Calculated properties

1. AuAgK2SeS in Cm: DFT-r2SCAN density 5.198 g/cm^3, average nearest-neighbor distance ⟨d_NN⟩ 2.766 Å, a-axis length 20.08 Å, lattice parameter b 4.442 Å, lattice parameter c 7.657 Å, β (conventional cell) 112.4 °
2. In4Ni4Co4Zr3Hf in P-43m: DFT-r2SCAN density 9.221 g/cm^3, average nearest-neighbor distance ⟨d_NN⟩ 2.715 Å, a-axis length 6.290 Å, average bond length from Hf to its 8 closest atoms 2.707 Å, average bond length from Zr to its 8 closest atoms 2.729 Å
3. Nb2Al2C3 in C2/m: DFT-r2SCAN density 5.596 g/cm^3, average nearest-neighbor distance ⟨d_NN⟩ 2.115 Å, a-axis length 9.940 Å, lattice parameter b 3.122 Å, lattice parameter c 5.322 Å, β (conventional cell) 97.63 °
4. Al2CaSe2Te2 in Cccm: DFT-HSE06 density 4.158 g/cm^3, average nearest-neighbor distance ⟨d_NN⟩ 2.581 Å, a-axis length 6.506 Å, lattice parameter b 11.36 Å, lattice parameter c 10.96 Å, average bond length from Ca to its 8 closest atoms 3.330 Å
5. MgSnGeO3 in Cm: DFT-r2SCAN density 4.610 g/cm^3, average nearest-neighbor distance ⟨d_NN⟩ 2.033 Å, a-axis length 9.564 Å, lattice parameter b 5.290 Å, lattice parameter c 8.084 Å, β (conventional cell) 111.8 °
6. Sc4PbBa2O9 in R-3m: DFT-HSE06 density 5.862 g/cm^3, average nearest-neighbor distance ⟨d_NN⟩ 2.183 Å, a-axis length 5.756 Å, lattice parameter c 23.86 Å, average bond length from Ba to its 9 closest atoms 2.841 Å, average bond length from Pb to its 9 closest atoms 2.967 Å
7. PdCo2FeB4 in P-1: DFT-PBEsol density 8.190 g/cm^3, average nearest-neighbor distance ⟨d_NN⟩ 1.947 Å, a-axis length 3.986 Å, lattice parameter b 5.316 Å, lattice parameter c 6.195 Å, average bond length from Pd to its 7 closest atoms 2.218 Å
8. BeMgGe2P3Sb in P1: DFT-r2SCAN density 3.785 g/cm^3, average nearest-neighbor distance ⟨d_NN⟩ 2.316 Å, a-axis length 5.559 Å, lattice parameter b 5.624 Å, lattice parameter c 6.707 Å, average bond length from Be to its 4 closest atoms 2.289 Å
9. BeMg2ZnS4 in C2: DFT-HSE06 density 2.661 g/cm^3, average nearest-neighbor distance ⟨d_NN⟩ 2.237 Å, average bond length from Zn to its 4 closest atoms 2.352 Å, average bond length from Mg to its 4 closest atoms 2.441 Å
10. Ti3NbNiCu3 in Pmm2: DFT-r2SCAN density 7.119 g/cm^3, average nearest-neighbor distance ⟨d_NN⟩ 2.556 Å, a-axis length 3.094 Å, lattice parameter b 6.204 Å, lattice parameter c 5.903 Å, average bond length from Ti to its 14 closest atoms 2.854 Å
11. Ru3FeP4 in C2: DFT-PBEsol density 7.776 g/cm^3, average nearest-neighbor distance ⟨d_NN⟩ 2.315 Å, a-axis length 5.843 Å, lattice parameter b 6.633 Å, lattice parameter c 5.916 Å, β (conventional cell) 115.9 °
12. PbSiGe3O9 in P-6c2: DFT-r2SCAN density 5.354 g/cm^3, average nearest-neighbor distance ⟨d_NN⟩ 1.812 Å, a-axis length 6.590 Å, lattice parameter c 9.849 Å, average bond length from Si to its 4 closest atoms 1.783 Å, average bond length from Ge to its 4 closest atoms 1.747 Å